CoPtCu₂ in I4/mmm, (100) slab, slab thickness = 7.3 Å by PBEsol => electronic DOS in a window of about ±0.2 eV centered on the Fermi energy 1.253 states/eV per atom, spin polarisation near the Fermi level -73.14 %, maximum local spin moment 1.825 μ_B
Sc₂PdCu₂ in P4/mbm, (101) slab, slab thickness = 12.3 Å by HSEsol => electronic DOS in a window of about ±0.2 eV centered on the Fermi energy 0.566 states/eV per atom
Mg₃PtGa₃Ge₂ in P6̄2m by r2SCAN => electronic DOS in a window of about ±0.2 eV centered on the Fermi energy 0.168 states/eV per atom
Ni₂CuAl₅ in R3m, (112̄0) slab, slab thickness = 4.2 Å by HSE03 => electronic DOS in a window of about ±0.2 eV centered on the Fermi energy 0.511 states/eV per atom
Co₃Zn₂Ge₂, (0001)-oriented film, around 13 Å in thickness, indices relative to the ordered structure's axes, outermost Zn exchanged for Ag by vdW-DF2 => electronic DOS in a window of about ±0.2 eV centered on the Fermi energy 0.728 states/eV per atom
cerium disilicide in I4₁/amd, (110) slab, slab thickness = 8.6 Å by HSE06 => electronic DOS in a window of about ±0.2 eV centered on the Fermi energy 0.698 states/eV per atom
CoAgAl₂ in Fm3̄m, (110) slab, slab thickness = 6.4 Å by r2SCAN => electronic DOS in a window of about ±0.2 eV centered on the Fermi energy 0.534 states/eV per atom
TiCuGeSi in P4/nmm by r2SCAN+SOC => electronic DOS in a window of about ±0.2 eV centered on the Fermi energy 0.493 states/eV per atom
L12 Pt3Sn in Pm-3m by WC => electronic DOS in a window of about ±0.2 eV centered on the Fermi energy 0.312 states/eV per atom, mean Fermi speed 3.056 10⁵ m/s
PtAu₂ in P3̄m1, (112̄0) slab, slab thickness = 7.1 Å by vdW-DF2 => electronic DOS in a window of about ±0.2 eV centered on the Fermi energy 0.547 states/eV per atom
Cs₃PtO₄ in I4/mmm, (100) slab, slab thickness = 6.7 Å by PBEsol => electronic DOS in a window of about ±0.2 eV centered on the Fermi energy 1.367 states/eV per atom
TaNb2Mo3 in P4/mmm, (110) surface, 6.8 Å film by PBEsol => electronic DOS in a window of about ±0.2 eV centered on the Fermi energy 1.116 states/eV per atom